Calculated properties

Formula; Space group; System; Functional; Result
InAuO; Cmme, orthorhombic; -; MACE-MPA-0 (machine-learned potential); softest optical mode frequency at q = 0 (negative if unstable) -49.22 cm⁻¹
Co2Ni3Si10; R-3m, rhombohedral; under biaxial strain of +1.6% in the (0001) plane, other dimensions fixed; GGA-PBEsol; "N(E) within ~0.4 eV of EF 0.239 states/eV per atom; E_strain 7.876 meV/atom; direction-averaged in-plane stress σip (positive for tension) 5.933 GPa"